{"compound": "one Ru adatom on Ru(0001) with substitutional Au at x = 0.25 in the first atomic layer", "method": "transition-state theory on RPBE with r²SCAN+rVV10's prefactor", "remark": "not checked against measurements; the added element's arrangement is assumed", "k_hop per path along the easiest direction (T = 25 °C) [s⁻¹]": 1.2e-13, "k_hop per path along the easiest direction (T = 100 °C) [s⁻¹]": 1.7e-08, "k_hop per path along the easiest direction (T = 250 °C) [s⁻¹]": 0.013, "k_hop per path along the easiest direction (T = 400 °C) [s⁻¹]": 24}
{"compound": "an isolated pair of neutral Sc and Sb atoms", "system": "lowest electronic state found, relative to the separate atoms", "method": "scalar-relativistic ωB97M-V", "remark": "not checked against measurements", "interatomic potential energy U(r) at r = 2 Å [eV]": 1.592, "interatomic potential energy U(r) at r = 2.2 Å [eV]": -0.578, "interatomic potential energy U(r) at r = 2.4 Å [eV]": -1.221}
{"compound": "zinc-blende AlAs", "space_group": "F-43m, cubic", "system": "Ti_Al center", "method": "HSE06", "remark": "this method missed its lab check on levels", "E_ZPL (electron capture, initial charge +1) [eV]": 1.44, "relaxation energy for electron capture in charge state +1 [eV]": 0.18, "average vibrational quantum for electron capture by a centre of charge +1 [meV]": 38, "S (Huang–Rhys, lower bound) for e⁻ capture at q = +1": 4.8, "classical electron capture barrier for charge state +1 [eV]": 2.15, "free-to-bound emission peak (radiative electron capture, initial q = +1) [eV]": 1.26}
{"compound": "freestanding 1T-HfS2 monolayer with one K adatom", "method": "HSE06", "preferred charge state when the Fermi level lies at the middle of the band gap [e]": 1, "upper limit of the stable charge-state range [e]": 1, "most negative stable charge state [e]": 0.00}